First-principles data

At the DFT-PBEsol level, the band of the C-C stretch of CH3 bonded to C (the lower in wavenumber of 2 such; 2 modes per cell) at the reacting site after the step O-H* + SiMe3(NEt2) → O-SiMe2(NEt2)* + CH4 on SiO2 (amorphous, surface OH: 4.1 nm⁻²) (slab model with a cell area of 1.5 nm²) (remark: not checked against measurements; one small patch, and a learned potential made the glass; the product may have lower forms) shows an IR intensity per cell from the dynamic dipole normal to the surface of 0.4 km/mol.